Calculated properties

coherent Si₀.₅Ge₀.₅/Si(001) heterostructure with Si₀.₅Ge₀.₅ strained to the substrate, Ge atom (bonded to 3 Si at 2.40 to 2.69 Å and 1 Ge at 2.45 Å; 3.5 Å from the defect's centre; 4.7 Å into the Si0.5Ge0.5 from the interface) at a Ge vacancy (charge -2; 2.1 Å into the Si0.5Ge0.5 from the interface) in a stack; HSE06 ΔSCF (remark: atoms' shifts narrowly missed their lab check; one small model of the interface); shift in the germanium 2p core-electron binding energy from its mean inside the pristine Si₀.₅Ge₀.₅ -0.90 eV
alpha-germanium, Sb at a substitutional site adjacent to Ga at a substitutional site, at the measured lattice, charge 0, atom: Ge with 1 Ga at 2.41 Å and 3 Ge at 2.44 Å, 2.4 Å from the defect; PBEsol ΔSCF on r2SCAN geometries (remark: such values missed their lab check; one k-point can split like atoms by about 0.3 eV); Ge 2p core-level shift relative to the perfect crystal -0.26 eV